Computed values

crystal	case	method	remark	result
interstitial H near the interface of h-BN on monolayer WSe2	0.5 Å into the monolayer WSe2 from interface 2, bonded to 1 N at charge +1, bonded to 1 B at charge -1	r²SCAN+rVV10	one site in one model; a metastable level in HSE06; includes a wider rearrangement of the stack; not converged with the cell's size; the same calculation in HSE06 missed its lab check	Fermi level at the +1/0 charge-state crossover, relative to the monolayer WSe2 VBM 1.33 eV; Fermi level at the 0/-1 charge-state crossover, relative to the monolayer WSe2 VBM 0.81 eV
O vacancy near the interface of amorphous HfO2 on one-layer WSe2	a-HfO2 side, 2.5 Å from interface 1, site with 3 Hf nearest neighbors	HSE06+D3(BJ)	one site in one model; a metastable level; this method missed its lab check	Fermi level at the +1/0 charge-state crossover, relative to the monolayer WSe2 VBM 1.55 eV; (+1/0) CTL below the CBM of monolayer WSe2 0.20 eV; +1/0 CTL referenced to the VBM of amorphous HfO2 3.90 eV; (+1/0) charge transition level below the CBM of amorphous HfO2 1.65 eV
O vacancy near the interface of amorphous Al2O3 on one-layer WSe2	a-Al2O3 side, 4.9 Å from interface 2, site with 3 Al nearest neighbors	TASK	one site in one model; one charge is only metastable; not converged with the cell's size; a lower structure may be missing; the same calculation in HSE06 missed its lab check	Fermi level at the +2/+1 charge-state crossover, relative to the monolayer WSe2 VBM 1.60 eV